Compound, Space group, Theory, Mean nearest-neighbour (NN) distance of francium for a coordination number of 6 [Å], Mean nearest-neighbour (NN) distance of cesium for a coordination number of 6 [Å]
Fr3Cs3H2F4, C2/m, r2SCAN meta-GGA, 3.112, 3.081